Computed values

r²SCAN with semicore states gives an In atom (bonded to 5 O at 2.06 to 2.26 Å) in amorphous InGaZnO4 (defect-free, quenched sample 7) (remark: such values missed their lab check, which had only other elements; a learned potential made the glass; the sign means little, as η is near 1) a ¹¹⁵In quadrupole coupling C_Q (eQV_zz/h) of 283 MHz.